PbGe9 [Cm] by r²SCAN → V/N 24.4 Å³/atom
Mg2Sn2GeO8 [C2] by r²SCAN → average electronic part of the relative permittivity 3.407, static refractive index n(0) averaged over directions 1.846
As4Te3SeCl4 [P1] by PET-OMat-S+D3(BJ) (machine-learned potential) (remark: doubtful: the cell and its end members may not have kept one structure) → ΔE_mix vs. C2/m AsSeCl and C2/m AsTeCl 3.867 meV atom⁻¹
Mg2PI [R3m] by PET-OMAD-S (machine-learned potential) (remark: without LO-TO splitting) → top zone-centre optical mode 301 cm-1
Ge3S4Te2 [P-3m1] by rVV10 → lowest q = 0 optical phonon frequency ν_opt (minus sign if imaginary) 17.76 cm-1
TlCdInI3Br3 [P1] by LDA (remark: doubtful: it relaxed to a cell whose proportions differ from the given one's by over 8%) → formation enthalpy -1.18 eV atom⁻¹
Sn4S5 [I4/m], +2.4% biaxial strain in the (110) plane by LDA → density of states within about 0.2 eV of the Fermi energy 0.448 states/eV per atom, E(ε) − E(0) 8.013 meV atom⁻¹, mean in-plane stress σ∥ (positive = tensile) 2.171 GPa
K2AgRhH6 [P-3m1] by GW (G0W0@HSE06) → theoretical band gap 4.45 eV
In3AlAs2P2 [Pmm2] by PET-OMAD-S (machine-learned potential) → V/N 25.4 Å³/atom
ZnHg2O3 [Cc] by GGA-PBEsol → arithmetic mean of the Voigt and Reuss shear moduli 19.27 GPa, E_Hill 54.18 GPa, Γ-point frequency of the computational cell's topmost phonon branch 543.6 cm-1, Hill-averaged Poisson ratio 0.406, longitudinal acoustic velocity (polycrystalline average) 3.576 km s⁻¹, polycrystalline shear wave velocity 1.425 km s⁻¹
HfPdAgAl [F-43m] by GGA-PBEsol → elastic modulus C44 54.62 GPa, intraband plasma frequency ωp (isotropic average) 4.271 eV, orientationally averaged ρλ figure of merit 15.33 10⁻¹⁶ Ω m², Hill-averaged Poisson ratio 0.416
CdCN2 [R-3m], +3% shear strain between [0001] and [11-20] by HSE → theoretical band gap 3.57 eV